| compound | space group | case | functional | defect's Huang-Rhys factor | room-temperature width of the acceptor's emission band [eV] |
|---|---|---|---|---|---|
| scheelite-type lutetium orthovanadate | I4<sub>1</sub>/a, tetragonal | N substitutional on O | the study of a defect (r2SCAN, along one configuration coordinate) | 12.3 | 0.65 |